Calculated properties

Dilute-limit Be incorporation in Hf₂NbC₂ (C2/c, monoclinic) was studied in DFT (r2SCAN), where its solution energy of Be relative to its pure element equals 1.48 eV, its enthalpy of solution of Be at saturation equals 1.90 eV and its Be solute misfit volume ΔV equals 5.0 Å³.
Within DFT (r2SCAN), a dilute Be solute in Ru3Si (P4/mmm) is found to have a solution energy of Be relative to its pure element of -0.95 eV, an enthalpy of solution of Be at saturation of 0.29 eV and a Be solute misfit volume ΔV of -3.5 Å³.